DFT results

Formula & Symmetry & Case & Functional & Cleavage energy [J/m^2] \\
\hline
CdI$_{2}$ (cadmium(II) iodide) & P$\bar{3}$m1 & two-dimensional structure, N = 4 layers & r2SCAN+D3(BJ) & 0.2 \\
Sc$_{2}$Se$_{3}$ (scandium(III) selenide) & P$\bar{3}$m1 & two-dimensional structure, 1-layer & PET-OMAD-S+D3(BJ) (machine-learned potential) & 0.6 \\
SnSe$_{5}$ & C2/m & two-dimensional structure, 1-layer & rVV10 & 0.4 \\
RhBr$_{3}$ (rhodium tribromide) & C2/m & two-dimensional structure, 1-layer & rVV10 & 0.3 \\
TiSe$_{2}$ (titanium diselenide) & R$\bar{3}$m & two-dimensional structure, N = 3 layers & r2SCAN+D3(BJ) & 0.4 \\
CoTeI & Pmmn & two-dimensional structure, N = 2 layers & LDA & 0.2 \\
AlTe (aluminum monotelluride) & C2/m & two-dimensional structure, 1-layer & PET-OMat-S+D3(BJ) (machine-learned potential) & 0.3 \\
BiTeSe$_{4}$ & P2/m & two-dimensional structure, N = 2 layers & LDA & 0.3 \\